Calculations on orthorhombic Ga2NiPt2ZnZr3 [Amm2] with r2SCAN yield an unsigned quadrupole coupling constant (QCC) of Zn of 4.53 MHz, a highest Zn NQR frequency of 1.21 MHz, a main component Vzz of the EFG tensor at Ga of -2.76 ×10²¹ V/m², an asymmetry parameter of the electric field gradient at Ga of 0.55, an unsigned quadrupole coupling constant (QCC) of Ga of 11.4 MHz and a highest Ga NQR frequency of 5.98 MHz.
With r2SCAN, we obtain for rhombohedral Ba2NiO12Po3 [R-3m] an unsigned quadrupole coupling constant (QCC) of Ni of 8.23 MHz, a highest Ni NQR frequency of 4.22 MHz, a main component Vzz of the EFG tensor at Po of -40.9 ×10²¹ V/m² and an asymmetry parameter of the electric field gradient at Po of 0.10.
With r2SCAN, we obtain for cubic manganese gallium nitride [Pm-3m] an unsigned quadrupole coupling constant (QCC) of Ga of 4.76 MHz, a highest Ga NQR frequency of 2.38 MHz, a main component Vzz of the EFG tensor at N of -0.06 ×10²¹ V/m², an asymmetry parameter of the electric field gradient at N of 0.00, an unsigned quadrupole coupling constant (QCC) of N of 0.031 MHz and a highest N NQR frequency of 0.023 MHz.
With r2SCAN+rVV10, we obtain for triclinic C18H12N2O2 [P-1] an unsigned quadrupole coupling constant (QCC) of N of 2.86 MHz and a highest N NQR frequency of 2.51 MHz.
With r2SCAN, we obtain for tetragonal Al6CoLa [P4/mmm] an unsigned quadrupole coupling constant (QCC) of Co of 19.2 MHz and a highest Co NQR frequency of 4.11 MHz.
With r2SCAN, we obtain for Zr2CoPdCu [P21/m] an unsigned quadrupole coupling constant (QCC) of Pd of 140 MHz, a highest Pd NQR frequency of 41.1 MHz, a main component Vzz of the EFG tensor at Cu of -2.47 ×10²¹ V/m², an asymmetry parameter of the electric field gradient at Cu of 0.21, an unsigned quadrupole coupling constant (QCC) of Cu of 13.2 MHz and a highest Cu NQR frequency of 6.63 MHz.
Calculations on monoclinic C16H16N2O2S2 [C2/c] with r2SCAN+rVV10 yield an unsigned quadrupole coupling constant (QCC) of N of 4.84 MHz, a highest N NQR frequency of 3.65 MHz, a main component Vzz of the EFG tensor at S of -24.3 ×10²¹ V/m², an asymmetry parameter of the electric field gradient at S of 0.82, an unsigned quadrupole coupling constant (QCC) of S of 40.8 MHz and a highest S NQR frequency of 22.5 MHz.
Calculations on LaMnPoO6 [C2/c] with r2SCAN+U yield an unsigned quadrupole coupling constant (QCC) of Mn of 31.5 MHz, a highest Mn NQR frequency of 9.32 MHz, a main component Vzz of the EFG tensor at Po of 14.9 ×10²¹ V/m² and an asymmetry parameter of the electric field gradient at Po of 0.12.
Calculations on cubic As4Th3 [I-43d] with r2SCAN+rVV10 yield an unsigned quadrupole coupling constant (QCC) of As of 8.05 MHz and a highest As NQR frequency of 4.03 MHz.
With r2SCAN+U, we obtain for monoclinic CaNiO8S2 [C2/m] an unsigned quadrupole coupling constant (QCC) of Ni of 11.6 MHz, a highest Ni NQR frequency of 5.81 MHz, a main component Vzz of the EFG tensor at S of 0.81 ×10²¹ V/m², an asymmetry parameter of the electric field gradient at S of 1, an unsigned quadrupole coupling constant (QCC) of S of 1.36 MHz and a highest S NQR frequency of 0.787 MHz.
Calculations on CoGaAlO4 [P4122] with r2SCAN+U yield an unsigned quadrupole coupling constant (QCC) of Ga of 7.95 MHz, a highest Ga NQR frequency of 4.04 MHz, a main component Vzz of the EFG tensor at Al of -0.56 ×10²¹ V/m², an asymmetry parameter of the electric field gradient at Al of 0.88, an unsigned quadrupole coupling constant (QCC) of Al of 1.97 MHz and a highest Al NQR frequency of 0.532 MHz.
Calculations on K2BaCu(NO2)6 [Fmmm] with r2SCAN+U yield an unsigned quadrupole coupling constant (QCC) of Ba of 22.3 MHz, a highest Ba NQR frequency of 11.2 MHz, a main component Vzz of the EFG tensor at Cu of -16.1 ×10²¹ V/m², an asymmetry parameter of the electric field gradient at Cu of 0.15, an unsigned quadrupole coupling constant (QCC) of Cu of 85.5 MHz and a highest Cu NQR frequency of 42.9 MHz.
Calculations on Mg2CoGa [P63/mmc] with r2SCAN yield an unsigned quadrupole coupling constant (QCC) of Co of 39.6 MHz, a highest Co NQR frequency of 8.23 MHz, a main component Vzz of the EFG tensor at Ga of 12.3 ×10²¹ V/m², an asymmetry parameter of the electric field gradient at Ga of 0.11, an unsigned quadrupole coupling constant (QCC) of Ga of 51.0 MHz and a highest Ga NQR frequency of 25.6 MHz.
With r2SCAN+U, we obtain for monoclinic CeCl6CsRb2 [P21/c] an unsigned quadrupole coupling constant (QCC) of Rb of 9.09 MHz and a highest Rb NQR frequency of 4.80 MHz.
With r2SCAN+U, we obtain for monoclinic Cl6CoCuRb2 [C2/m] an unsigned quadrupole coupling constant (QCC) of Cu of 62.9 MHz, a highest Cu NQR frequency of 31.5 MHz, a main component Vzz of the EFG tensor at Co of 8.47 ×10²¹ V/m², an asymmetry parameter of the electric field gradient at Co of 0.31, an unsigned quadrupole coupling constant (QCC) of Co of 86.0 MHz and a highest Co NQR frequency of 18.2 MHz.
With r2SCAN, we obtain for monoclinic O6RuSbSr2 [P21/c] an unsigned quadrupole coupling constant (QCC) of Ru of 188 MHz, a highest Ru NQR frequency of 54.9 MHz, a main component Vzz of the EFG tensor at Sb of -4.20 ×10²¹ V/m², an asymmetry parameter of the electric field gradient at Sb of 0.25, an unsigned quadrupole coupling constant (QCC) of Sb of 55.1 MHz and a highest Sb NQR frequency of 16.3 MHz.
With r2SCAN+rVV10, we obtain for rhombohedral C21H30CuF6Sb [R3] an unsigned quadrupole coupling constant (QCC) of Sb of 5.74 MHz and a highest Sb NQR frequency of 1.72 MHz.
Calculations on monoclinic CaHf3N6Zr2 [C2/m] with r2SCAN yield an unsigned quadrupole coupling constant (QCC) of Zr of 5.98 MHz and a highest Zr NQR frequency of 1.77 MHz.
Calculations on HfNb2Ge [Cmcm] with r2SCAN yield an unsigned quadrupole coupling constant (QCC) of Ge of 11.8 MHz and a highest Ge NQR frequency of 1.90 MHz.
With r2SCAN, we obtain for tetragonal BeO4Zn3 [I-42m] an unsigned quadrupole coupling constant (QCC) of O of 0.339 MHz and a highest O NQR frequency of 0.091 MHz.
With r2SCAN+rVV10, we obtain for trigonal BaCl6LiY [P-31c] an unsigned quadrupole coupling constant (QCC) of Cl of 6.32 MHz and a highest Cl NQR frequency of 3.54 MHz.
With r2SCAN, we obtain for hexagonal CrCsH3 [P63/mmc] an unsigned quadrupole coupling constant (QCC) of Cr of 18.9 MHz, a highest Cr NQR frequency of 9.45 MHz, a main component Vzz of the EFG tensor at H of -0.36 ×10²¹ V/m², an asymmetry parameter of the electric field gradient at H of 0.04, an unsigned quadrupole coupling constant (QCC) of H of 0.025 MHz and a highest H NQR frequency of 0.019 MHz.
Calculations on Cu4MnS4 [I-42m] with r2SCAN yield an unsigned quadrupole coupling constant (QCC) of S of 3.77 MHz and a highest S NQR frequency of 1.92 MHz.
Calculations on In2VF4 [I4/mmm] with r2SCAN+U yield an unsigned quadrupole coupling constant (QCC) of V of 1.10 MHz and a highest V NQR frequency of 0.235 MHz.